{"compound": "InTe", "space_group": "C2/m", "method": "the study of doping limits (r2SCAN+rVV10, against HSE06's band edges)", "p-type pinning energy relative to the VBM [eV]": -0.47}
{"compound": "ordered Sr₀.₈Ca₀.₂O", "space_group": "P6₃/mmc", "method": "hybrid DFT (HSE06)", "calculated E_gap [eV]": 4.7}
{"compound": "LiCa₂YMg₂S₆", "space_group": "C2/m", "method": "r2SCAN+rVV10", "V/N [A^3/atom]": 20}
{"compound": "SrZrSb", "space_group": "P4/nmm", "method": "r2SCAN+rVV10", "shear elastic modulus [GPa]": 33, "E [GPa]": 83}
{"compound": "Zr₂Ni₆Rh", "space_group": "C2/m", "method": "DFT (r2SCAN)", "bulk modulus B [GPa]": 198}
{"compound": "Ti₃In₂Pb", "space_group": "Pmma", "method": "DFT (r2SCAN)", "bulk modulus B [GPa]": 86}
{"compound": "gallium oxide chloride (GaOCl)", "space_group": "Pca2₁", "system": "(010)-oriented surface, against: GaAs", "method": "HSE06, as a correction to r2SCAN+rVV10", "E_vac − E_VBM (HSE06) [eV]": 8.98, "electron affinity χ calculated with HSE06 [eV]": 4.80}
{"compound": "BaSc₃Os₂Ge", "space_group": "P4/nmm", "method": "DFT (r2SCAN)", "net spin moment [μB/atom]": 0.0}